1. InGaZnO4 in the amorphous state, Ga atom (bonded to 5 O; 3.90 Å from the defect) at an O vacancy (charge 0; the missing O was bonded to 2 In, 1 Ga and 1 Zn; nearest metals Ga at 1.4 Å, In at 2.0 Å, Zn at 2.5 Å, In at 2.7 Å and Zn at 3.2 Å): LAK on r²SCAN geometries (remark: such values missed their lab check; a learned potential made the glass; the sign means little, as η is near 1) quadrupole coupling C_Q of ⁷¹Ga -7.8 MHz